DFT results

According to rev-vdW-DF2, the reaction Ru(Me-amd)2(CO)2* + H* → Ru(Me-amd)(CO)2* + HMe-amd* on Ru(0001) precovered with 10.1 H per nm² (1.59 nm² cell, HMe-amd: N,N'-dimethylacetamidine, Me-amd: N,N'-dimethylacetamidinate) (remark: this method missed its lab check on clean surfaces' barriers; the search may have missed a lower arrangement of the layer; the clean surface's value is doubtful; the barrier may be too low, as DFT didn't follow the whole path; DFT didn't follow the whole path; the clean surface's cell may differ in width) has a transition-state energy relative to that on the clean surface, both referenced to the gas phase of 0.80 eV.

According to r2SCAN+rVV10//rev-vdW-DF2, the reaction Ti(CH3)2Cp2* → Ti(cyclo[CCHCHCHCH])(CH3)2(Cp)* + H* on Si-terminated C54-TiSi2(111) precovered with 17.6 Ti per nm² (1.82 nm² cell) (remark: the same calculation in rev-vdW-DF2 missed its lab check on clean surfaces' barriers; may include the slab's own magnetism; the program warned about an electronic state; the barrier may be too low, as DFT didn't follow the whole path; the clean surface was searched harder than the layer; it binds differently on the clean surface) has a transition-state energy relative to that on the clean surface, both referenced to the gas phase of -3.40 eV.

According to r2SCAN+rVV10//rev-vdW-DF2, the reaction HCl* → Cl* + H* on Al/Sc-terminated Al3Sc(111) precovered with 8.6 Cl per nm² (1.16 nm² cell) (remark: the same calculation in rev-vdW-DF2 missed its lab check on clean surfaces' barriers; the clean surface's value is doubtful; it binds differently on the clean surface) has a transition-state energy relative to that on the clean surface, both referenced to the gas phase of 0.45 eV.

According to optB88-vdW//rev-vdW-DF2, the reaction Ni(iPr-amd)2* → Ni(CH3CH(CH3)NC(CH2)NCH(CH3)CH3)(iPr-amd)* + H* on Ni/Si-terminated NiSi(111) precovered with 2.6 H per nm² (1.54 nm² cell, iPr-amd: N,N'-diisopropylacetamidinate) (remark: the same calculation in rev-vdW-DF2 missed its lab check on clean surfaces' barriers; the layer rearranges into a higher form than its reference, and a lower one may exist; it binds differently on the clean surface) has a transition-state energy relative to that on the clean surface, both referenced to the gas phase of 0.54 eV.

According to r2SCAN+rVV10//rev-vdW-DF2, the reaction Ir(EtCp)(cod)* → Ir(cyclo[C(CHCH3)CHCHCHCH])(cod)* + H* on Ir(111) precovered with 3.7 NH per nm² (1.61 nm² cell, cod: 1,5-cyclooctadiene) (remark: the same calculation in rev-vdW-DF2 missed its lab check on clean surfaces' barriers; the search may have missed a lower arrangement of the layer; it binds differently on the clean surface) has a transition-state energy relative to that on the clean surface, both referenced to the gas phase of 0.67 eV.

At the RPBE//rev-vdW-DF2 level, the reaction MoO₂Cl₂* + H* → MoO₂Cl* + HCl* on Mo(110) precovered with 5.3 H per nm² (simulation cell of 1.12 nm² in the surface plane) (remark: only an estimate, as no saddle converged; the clean surface's value is doubtful) shows a transition-state energy relative to that on the clean surface, both referenced to the gas phase of 0.34 eV.

According to rev-vdW-DF2, the formation of Al(CH₃)₂* and H* from AlH(CH₃)₂* on the Al/Ni-terminated NiAl(110) slab with CO preadsorbed at a surface density of 8.5 nm⁻² (simulation cell of 0.94 nm² in the surface plane) (remark: this method missed its lab check on clean surfaces' barriers; it binds differently on the clean surface) has a transition-state energy relative to that on the clean surface, both referenced to the gas phase of 1.07 eV.

At the r2SCAN+rVV10//rev-vdW-DF2 level, the reaction Cu(hfac)(vtms)* → Cu(hfac)* + vtms* on Al-terminated θ-CuAl2(001) precovered with 15.9 Al per nm² (1.83 nm² cell, hfac: hexafluoroacetylacetonate, vtms: vinyltrimethylsilane, SiC5H12) (remark: the same calculation in rev-vdW-DF2 missed its lab check on clean surfaces' barriers; the surface itself rearranges; only an estimate, as no saddle converged; the clean surface's value is doubtful; further bonds break past the saddle; it binds differently on the clean surface) shows a transition-state energy relative to that on the clean surface, both referenced to the gas phase of -0.37 eV.

According to RPBE//rev-vdW-DF2, Rh(CH₂CHCH₂)₃* → Rh(CH₂CHCH₂)₂(CH₂CHCH)* + H* on Rh(111) precovered with 5.1 H/nm² (simulation cell of 1.57 nm² in the surface plane) has a transition-state energy relative to that on the clean surface, both referenced to the gas phase of 0.05 eV.

At the optB88-vdW//rev-vdW-DF2 level, the reaction Co(tmeda)Cl2* + Si* → Co(tmeda)Cl* + SiCl* on Co/Si-terminated CoSi(100) precovered with 14.1 Si per nm² (1.56 nm² cell, tmeda: tetramethylethylenediamine) (remark: the same calculation in rev-vdW-DF2 missed its lab check on clean surfaces' barriers; the surface itself rearranges; the clean surface was searched harder than the layer; it binds differently on the clean surface; the clean surface's cell may differ in width) shows a transition-state energy relative to that on the clean surface, both referenced to the gas phase of 1.68 eV.

At the r2SCAN+rVV10//rev-vdW-DF2 level, the splitting of adsorbed H₂O into adsorbed OH and one hydrogen adatom on Si-terminated CoSi₂(111) with silicon predeposited at an areal density of 16.1 atoms/nm² (simulation cell of 1.12 nm² in the surface plane) (remark: the same calculation in rev-vdW-DF2 missed its lab check on clean surfaces' barriers; it binds differently on the clean surface) shows a transition-state energy relative to that on the clean surface, both referenced to the gas phase of 0.02 eV.

According to rev-vdW-DF2, the reaction SiH2I2* → SiH2I* + I* on Si-terminated PtSi(011) (axes b < a < c) precovered with 6.3 Cl per nm² (simulation cell of 1.58 nm² in the surface plane) (remark: this method missed its lab check on clean surfaces' barriers; the barrier may be too high, as the path starts above the reactants' lowest state; the layer rearranges into a higher form than its reference, and a lower one may exist; it binds differently on the clean surface) has a transition-state energy relative to that on the clean surface, both referenced to the gas phase of 1.58 eV.

According to rev-vdW-DF2, the reaction SiCH3* + H* → CH4* + Si* on Si-terminated tetragonal MoSi2(112) precovered with 14.5 O per nm² (1.24 nm² cell) (remark: this method missed its lab check on clean surfaces' barriers; the layer has a lower arrangement that the search missed; the surface itself rearranges; the layer rearranges into a higher form than its reference, and a lower one may exist; may include a further rebuilding of the surface) has a transition-state energy relative to that on the clean surface, both referenced to the gas phase of 0.92 eV.